Br2Zr (P63/mmc) | rev-vdW-DF2 | volumetric mass density 5.61 g/cm3 | energy relative to the most stable decomposition products -77 meV/atom; vs observed: Br2Zr (phase not stated): density = 5 g/cm³
NbReSi (Pnma) | r2SCAN | volumetric mass density 11.19 g/cm3 | energy relative to the most stable decomposition products 102 meV/atom | energy of cohesion 6.68 eV atom⁻¹ | D(EF) 0.64 per eV per atom
Pt6Si (P4/mmm) | r2SCAN | volumetric mass density 18.45 g/cm3 | energy of cohesion 5.86 eV atom⁻¹ | D(EF) 0.75 per eV per atom
Bi2Pd3S2 (C2/m) | r2SCAN | volumetric mass density 8.91 g/cm3 | energy relative to the most stable decomposition products 11 meV/atom | energy of cohesion 3.63 eV atom⁻¹ | D(EF) 0.29 per eV per atom
I2Pd2Sb (R3m) | PBE | volumetric mass density 6.85 g/cm3 | energy relative to the most stable decomposition products 23 meV/atom | energy of cohesion 2.89 eV atom⁻¹ | D(EF) 0.52 per eV per atom
CaLuRh4 (F-43m) | PBEsol | volumetric mass density 10.25 g/cm3 | D(EF) 0.69 per eV per atom
NH4In2Br3 (P2) | r2SCAN | volumetric mass density 4.11 g/cm3 | energy relative to the most stable decomposition products 22 meV/atom | energy of cohesion 2.92 eV atom⁻¹
BaSiS3 (Pnma) | r2SCAN+rVV10 | volumetric mass density 3.60 g/cm3 | energy relative to the most stable decomposition products 51 meV/atom | energy of cohesion 4.79 eV atom⁻¹
Bi2PbRa2 (Immm) | r2SCAN+rVV10 | volumetric mass density 8.76 g/cm3 | energy of cohesion 3.10 eV atom⁻¹ | D(EF) 0.412 per eV per atom
Ca3H4Tl (P4/mmm) | r2SCAN | volumetric mass density 3.97 g/cm3 | energy relative to the most stable decomposition products 36 meV/atom | energy of cohesion 2.81 eV atom⁻¹ | D(EF) 0.17 per eV per atom
CrS2Tl (R-3m) | r2SCAN+rVV10 | volumetric mass density 6.53 g/cm3 | energy relative to the most stable decomposition products 9 meV/atom | energy of cohesion 3.91 eV atom⁻¹
Br8ThTi (Cm) | r2SCAN+rVV10 | volumetric mass density 4.56 g/cm3 | energy of cohesion 3.88 eV atom⁻¹